{"compound": "substitutionally Hg-doped Σ9 (221)[1-10] symmetric tilt boundary in fcc Al", "system": "one Hg atom per 0.48 nm² of boundary, pulled along its normal at 0 K with the lateral lattice held, 80-site bicrystal 5.6 Å across at its narrowest with boundaries 14 Å apart", "method": "r2SCAN meta-GGA", "remark": "a rearranged structure's, as it gave way in part first, so it may depend much on the loading steps", "mean lateral stress (at the highest normal stress, tension positive) [GPa]": 6.4, "shear stress on the boundary plane (at the highest normal stress) [GPa]": 0.1}
{"compound": "the Σ5 (310)[001] symmetric tilt grain boundary in CsCl-type NiAl", "system": "pulled along its normal at 0 K with the lateral lattice held, 112-site bicrystal 5.7 Å across at its narrowest with boundaries 13 Å apart, 450 eV cutoff", "method": "r2SCAN meta-GGA", "mean lateral stress (at the highest normal stress, tension positive) [GPa]": 15.2, "shear stress on the boundary plane (at the highest normal stress) [GPa]": 0.0}